Calculated properties

1. CaFe₂PN (space group Cmcm): DFT-r2SCAN shear modulus 87.1 GPa, Young's modulus 210 GPa, ν 0.21, calculated density 4.92 g/cm³, bulk modulus 118 GPa, universal elastic anisotropy index 0.13
2. Li₂NiO₂ (space group P-3m1): r2SCAN+U formation energy from the elements -1.7 eV/atom
3. C₈H₁₆Cl₅NbO₂ (space group P-1): r2SCAN+rVV10 O 2p electron count per atom (filled states) 4.3, occupied O 2p band center relative to the valence band maximum -4.06 eV, Cl 3p electron count per atom (filled states) 5.4, occupied Cl 3p band center relative to the valence band maximum -1.33 eV
4. CdP2O6 (space group Pbca): r2SCAN shifted to the HSE06 gap photon energy at which the direct absorption coefficient reaches 1 μm⁻¹ 6.62 eV, theoretical E_onset − Eg 0.55 eV, photon energy at which the direct absorption coefficient reaches 10 μm⁻¹ 7.63 eV, linear absorption coefficient (direct transitions, 589 nm) 0.00 per μm, ideal solar cell efficiency η (thickness L = 0.5 μm, direct absorption) 0.0 %